Calculated properties

r2SCAN+rVV10 run on ZnCo₂Se₄ [Fd3̄m], temperature: 300 finished: lattice thermal conductivity in its best direction at 300 K by the Boltzmann equation in r2SCAN = 15.23 W/(m K), mean lattice thermal conductivity with one isotope of each element at 300 K by the Boltzmann equation in r2SCAN = 15.78 W/(m K), share of the heat-carrying phonons' scattering that is by four-phonon collisions at 300 K by the Boltzmann equation in r2SCAN = 4.0 %, free path beyond which half of the heat is carried at 300 K by the Boltzmann equation in r2SCAN = 152.8 nm, lattice thermal conductivity along a at 300 K by the Boltzmann equation in r2SCAN = 15.23 W/(m K), lattice thermal conductivity along b at 300 K by the Boltzmann equation in r2SCAN = 15.23 W/(m K)
HSE06 run on Hf₂ZrO₃ [P6̄2m], temperature: 300 finished: share of the heat-carrying phonons' scattering that is by four-phonon collisions at 300 K by the Boltzmann equation in HSE06 = 2.4 %, free path beyond which half of the heat is carried at 300 K by the Boltzmann equation in HSE06 = 93.1 nm
r2SCAN run on ErNi₆Si₄ [P6̄m2] finished: density = 7.73 g/cm³, energy above competing phases = -2 meV/atom, states at Fermi level = 0.49 per eV per atom
r2SCAN+rVV10 run on TlNbSe₃ [P2₁2₁2₁], temperature: 300 finished: lattice thermal conductivity in its best direction at 300 K by the Boltzmann equation in r2SCAN = 1.49 W/(m K), mean lattice thermal conductivity with one isotope of each element at 300 K by the Boltzmann equation in r2SCAN = 0.75 W/(m K), share of the heat-carrying phonons' scattering that is by four-phonon collisions at 300 K by the Boltzmann equation in r2SCAN = 15.0 %, free path beyond which half of the heat is carried at 300 K by the Boltzmann equation in r2SCAN = 3.0 nm, lattice thermal conductivity along a at 300 K by the Boltzmann equation in r2SCAN = 0.39 W/(m K), lattice thermal conductivity along b at 300 K by the Boltzmann equation in r2SCAN = 1.49 W/(m K)
HSE06 run on RuS₂ [Pnnm] finished: highest vibration at Γ, without the longitudinal shift, in HSE06 = 477 cm⁻¹, strength of the strongest infrared line in HSE06 = 229 km/mol per formula unit, strength per volume of all the infrared lines in HSE06 = 13.57 km/mol per Å³, share of the strongest infrared line in the strength of all, in HSE06 = 37 %, frequency of the strongest infrared line in HSE06 = 396 cm⁻¹
r2SCAN+DMFT at 600 K with no U on the anions, paramagnetic run on NbO₂ [I4₁/amd], double counting: following, kelvin: 600, wavelength: 633 finished: energy of the lowest plasmon by DMFT, for the best-conducting or the mean polarisation = 2.62 eV
Boltzmann equation in PET-MAD, on a structure that the potential relaxed and DFT didn't run on NaTl6In7S14 [R-3], temperature: 300 finished: share of the heat-carrying phonons' scattering that is by four-phonon collisions at 300 K by the Boltzmann equation in a learned potential = 12.6 %, free path beyond which half of the heat is carried at 300 K by the Boltzmann equation in a learned potential = 4.0 nm, lattice thermal conductivity along a at 300 K by the Boltzmann equation in a learned potential = 1.03 W/(m K), lattice thermal conductivity along b at 300 K by the Boltzmann equation in a learned potential = 1.03 W/(m K), lattice thermal conductivity along c at 300 K by the Boltzmann equation in a learned potential = 0.71 W/(m K)
r2SCAN run on IrV₂O₆ [P2₁/c], (111̄) facet finished: work function = 5.7 eV